DFT results

Q: What does r2SCAN meta-GGA give for a germanium dopant on a gallium site in GaHf2C (R3m) (1 in 7) (remark: doubtful)?
A: The energy of substitution is -0.26 eV.

Q: What does HSE06 hybrid DFT give for an indium dopant on a tin site (5-fold site) in Sn2Rh2Sr (Cmme) (1 in 12)?
A: The energy of substitution is 0.47 eV.

Task: estimate the r2SCAN+rVV10 result for an indium dopant on a niobium site (site 1 of 2) in RhNb (Pmma) (1 in 12) (remark: doubtful: it includes the strain energy of another functional's geometry).
Answer: energy of substitution 0.30 eV

Task: estimate the DFT (PBEsol) result for Nb substituting for Hf in AlB2-type HfB2 (P6/mmm) (1 in 8).
Answer: energy of substitution 0.85 eV

Task: estimate the PET-OMat-S (machine-learned potential) result for Pb substituting for Bi in Sc4BiTe3 (I4/mmm) (1 in 4).
Answer: energy of substitution 0.28 eV

Task: estimate the PET-OMat-S (machine-learned potential) result for a lead dopant on a tin site in SnGa2MgN4 (I-42m) (1 in 4).
Answer: energy of substitution 1.90 eV

Q: What does r2SCAN+D3(BJ) give for an antimony dopant on a tellurium site in Sr2TeI2 (P-3m1) (1 in 7)?
A: The energy of substitution is 2.86 eV.

Q: What does r2SCAN meta-GGA give for a gold dopant on a titanium site in delta′-Ti2N (I4_1/amd) (1 in 20)?
A: The energy of substitution is 3.45 eV.

Q: What does DFT (PBEsol) give for a palladium dopant on a cobalt site in GaCoTi2 (P4/mmm) (1 in 8)?
A: The energy of substitution is -0.18 eV.

Task: estimate the mBEEF result for a bismuth dopant on a tellurium site in ordered HfS1.75Te0.25 (Pm) (1 in 4) (remark: doubtful: it includes the strain energy of another functional's geometry).
Answer: energy of substitution 1.73 eV

Task: estimate the optPBE-vdW result for a gallium dopant on a silicon site (site 9 of 10) in Sn3GeSi10 (Cm) (1 in 50) (remark: doubtful: it includes the strain energy of another functional's geometry).
Answer: energy of substitution -0.23 eV

Q: What does PET-MAD-S 1.6 (machine-learned potential) give for a gallium dopant on an indium site (site 3 of 5) in Sn3In5Au4 (Cm) (1 in 15)?
A: The energy of substitution is 0.20 eV.